Computed values

[rev-vdW-DF2] dissociation of adsorbed CH₂CH into adsorbed C₂H₂ and H on Ru(0001): transition-state C–H bond length for the bond being broken = 1.55 Å, ν_imag of the transition state (magnitude, slab frozen) = 802 cm^-1, q_ads(TS), net Bader charge = -0.50 e, change in forward activation energy on including zero-point energy = -0.10 eV